With r2SCAN, we obtain for intermetallic AgAl5 in Pmmm an electronic density of states near the Fermi level (within about 0.2 eV) of 0.356 states/eV per atom.
Calculations on the mercury aluminum selenide HgAl2Se2 in C2/m with evGW@r2SCAN yield a calculated bandgap energy of 2.2 eV.
With PBEsol, we obtain for Sr2AlO3H in I4mm (under an applied pressure of 3 GPa) a minimum optical phonon frequency ω_min at the Γ point (imaginary modes negative) of 135.9 cm⁻¹, a mean clamped-ion dielectric constant of 3.916, a directionally averaged long-wavelength refractive index of 1.979 and a birefringence n_∥ − n_⊥ relative to the optic axis of 0.032.
When MgTe (phase not stated) is measured, the band gap is 3.6 eV. Calculations on B8 magnesium telluride with GW (G₀W₀@r2SCAN) yield a calculated bandgap energy of 1.9 eV.
Calculations on chalcopyrite GaAlP2 with r2SCAN (remark: without LO-TO splitting) yield an ω_max(Γ) of 447 cm⁻¹.
With rVV10, we obtain for As2OS2 in P1 a formation energy per atom of -0.6 eV/atom.
With r2SCAN, we obtain for Mg4GeSiO8 in P3m1 a minimum optical phonon frequency ω_min at the Γ point (imaginary modes negative) of 141.9 cm⁻¹, a Tr(κ_L)/3 at 300 K of 6.412 W/mK, a κ_L perpendicular to c at 300 K of 4.714 W/mK, a κ_ph ∥ c at 300 K of 9.808 W/mK and a lattice thermal conductivity (κ_xx + κ_yy + κ_zz)/3 at 300 K with one isotope per element of 6.525 W/mK.
With MACE-MPA-0 (machine-learned potential), we obtain for the magnesium palladium copper germanide MgPdCuGe in F-43m an elastic stiffness constant C11 of 94.47 GPa, an elastic stiffness constant C12 of 96.45 GPa and an elastic stiffness constant C44 of 25.27 GPa.